Computed values

Pm-3m HoRh(110) on P63mc AlN(10-10) by r²SCAN+rVV10 (remark: this method failed a lab check: work of separation) => interface separation energy 2.11 J/m²
I4/mmm In(101) on top of F4̄3m BAs(111)A, lattice match 2 by r²SCAN+rVV10 with HSE06 band edges (remark: this method failed a lab check: a barrier's change between two metals on one substrate) => φBn 1.42 eV, φBp 0.337 eV
I4/mmm Ba2HfS4(001) on I4/mmm Ba2ZrS4(001) by r²SCAN+rVV10 => interface separation energy 0.999 J/m², minimum distance across the interface d_min 3.06 Å, interface dipole potential step ΔV -0.0665 eV
Fd3̄m Si(100) covered by F4̄3m ZnS(110), lattice match 3 by r²SCAN+rVV10 with HSE06 band edges => valence band step from Si to ZnS -1.78 eV, conduction band step from Si to ZnS 0.513 eV; vs expt.: the interface of Si with ZnS: valence band offset 0.7 eV (in size, (111) face)
F-43m ZnTe(110) on P4/nmm PbBrF(001) by r²SCAN+rVV10 with HSE06 band edges => valence band step from PbBrF to ZnTe 2.17 eV, conduction band step from PbBrF to ZnTe 0.940 eV
R-3c GaF3(01-12) on Pca21 ZrO2(100) by r²SCAN+rVV10 => interface separation energy 2.16 J/m², minimum distance across the interface d_min 1.89 Å, interface dipole potential step ΔV 2.77 eV
AgTa gate on ZrO₂ by r²SCAN with HSE06 band edges (remark: a learned potential made the glass; doubtful) => φBp 4.04 eV
O₁₀Zr₉ [Cm, #8] by DFT-r2SCAN => mean atomic volume 12 Å^3/atom
P63mc AlN(0001)B on F-43m GaN(111)A by r²SCAN+rVV10 with HSE06 band edges => valence band step from GaN to AlN -1.30 eV, conduction band step from GaN to AlN 1.34 eV; vs expt.: the interface of AlN with GaN: conduction band offset 2 eV (AlN's edge is the higher); the interface of GaN with AlN: valence band offset 0.57 eV (GaN's edge is the higher, film, AlN/GaN order, SiC or Al2O3 substrate, XPS)
PtTeSe on Mo0.25W0.75Te2 by HSE06 with r²SCAN's spin-orbit shift => calculated energy gap of Mo₀.₂₅W₀.₇₅Te₂ 1.22 eV, calculated energy gap of PtTeSe 1.13 eV
Fm-3m SrF2(111) on Fm-3m NaBr(100) by r²SCAN+rVV10 with HSE06 band edges => valence band step from NaBr to SrF₂ -2.84 eV, conduction band step from NaBr to SrF₂ 0.896 eV
In0.75Ga0.25As/In0.875Al0.125P on AlAs0.25Sb0.75(001) by HSE06 with spin–orbit coupling => conduction band step from In₀.₇₅Ga₀.₂₅As to In₀.₈₇₅Al₀.₁₂₅P 0.614 eV, valence band step from In₀.₈₇₅Al₀.₁₂₅P to In₀.₇₅Ga₀.₂₅As 0.319 eV, calculated energy gap of In₀.₇₅Ga₀.₂₅As 0.319 eV, calculated energy gap of In₀.₈₇₅Al₀.₁₂₅P 1.25 eV
Pmmn CrSBr(001) covered by P6₃/mmc GaS(0001) by r²SCAN+rVV10 with HSE06 band edges => valence band step from CrSBr to GaS 0.795 eV, conduction band step from CrSBr to GaS 1.34 eV
In₀.₆₈₇₅Ga₀.₃₁₂₅As₀.₇₅P₀.₂₅/InₓAl₁₋ₓAs (x = 0.3125), pseudomorphic on InP(001) by HSE06 with spin–orbit coupling => conduction band step from In₀.₆₈₇₅Ga₀.₃₁₂₅As₀.₇₅P₀.₂₅ to In₀.₃₁₂₅Al₀.₆₈₇₅As 0.777 eV, valence band step from In₀.₃₁₂₅Al₀.₆₈₇₅As to In₀.₆₈₇₅Ga₀.₃₁₂₅As₀.₇₅P₀.₂₅ 0.209 eV, calculated energy gap of In₀.₆₈₇₅Ga₀.₃₁₂₅As₀.₇₅P₀.₂₅ 0.723 eV, calculated energy gap of In₀.₃₁₂₅Al₀.₆₈₇₅As 1.71 eV
Fm3̄m Al(111) on top of R3̄c InF₃(0001) by r²SCAN+rVV10 with HSE06 band edges (remark: this method failed a lab check: a barrier's change between two metals on one substrate) => φBn 0.204 eV, φBp 6.23 eV
Sc3Au on amorphous Al2O3 by r²SCAN with HSE06 band edges (remark: a learned potential made the glass; doubtful) => φBp 4.91 eV
MoTeS on WSSe by r²SCAN+rVV10 with HSE06 band edges (remark: this method failed a lab check: barrier for holes) => valence band step from MoTeS to WSSe 0.950 eV
R3̄ CaSnO₃(101̄4) covered by F4̄3m SiGe(110) by r²SCAN+rVV10 with HSE06 band edges => valence band step from CaSnO₃ to SiGe 3.85 eV, conduction band step from CaSnO₃ to SiGe 0.0523 eV
R3̄m YOF(011̄2)/C222₁ Y₃TaO₇(110) junction, lattice match 2 by r²SCAN+rVV10 => interface separation energy 2.08 J/m², minimum distance across the interface d_min 2.21 Å, interface dipole potential step ΔV 0.389 eV
I41/amd LuPO4(100) on R-3m CuInO2(01-12) by r²SCAN+rVV10 with HSE06 band edges => valence band step from CuInO₂ to LuPO₄ -2.67 eV, conduction band step from CuInO₂ to LuPO₄ 3.94 eV
Pm-3m SrHg(110) on Fm-3m NaCl(110), fit 3 by r²SCAN+rVV10 (remark: this method failed a lab check: work of separation) => interface separation energy 0.833 J/m²
P4132 Nb3Al2C(110) on Fm-3m HgF2(110) by r²SCAN+rVV10 => minimum distance across the interface d_min 1.72 Å, interface dipole potential step ΔV -1.54 eV
AuOs gate on Al₂O₃ by r²SCAN with HSE06 band edges (remark: a learned potential made the glass; doubtful) => φBp 3.63 eV
NiSi on GaP(100) by DFT-r2SCAN => interfacial energy σ 1.32 J/m²